Computed values

- Ti3MgN4 (#65): DFT-r2SCAN plasma energy 5.06 eV, rms band velocity at the Fermi level 5.52 ×10⁵ m/s, ρ·λ 11.1 ×10⁻¹⁶ Ω m², lowest free-carrier plasma energy 4.98 eV, largest principal value of ω_p 5.12 eV, ρλ product along the best axis 10.9 ×10⁻¹⁶ Ω m²
- La2PdIn (P4/mmm): DFT-r2SCAN Pd quadrupolar coupling constant C_Q (absolute value) 19.8 MHz, Pd NQR frequency ν_NQR (highest line) 5.95 MHz, EFG V_zz (In) -11.3 ×10²¹ V/m², electric field gradient asymmetry η at the indium nucleus 0.00, In quadrupolar coupling constant C_Q (absolute value) 210 MHz, In NQR frequency ν_NQR (highest line) 35.0 MHz
- ordered SnTe0.75S0.25 (#31): r²SCAN+rVV10 effective electron mass in the a direction 0.16 m_e, m_e*[001] 0.29 m_e, electron effective mass along [010] 0.42 m_e
- Sc3Ni2Ge3 (Cmcm): DFT-r2SCAN distance between the nearest nickel and germanium atoms 2.33 Å, distance between the nearest scandium and germanium atoms 2.81 Å